{"compound": "Ga₃GePd₂", "space_group": "P-4m2", "system": "spin-orbit: if heavy", "method": "isotropic Eliashberg theory in r2SCAN", "Tc (isotropic Migdal–Eliashberg) [K]": 2.8}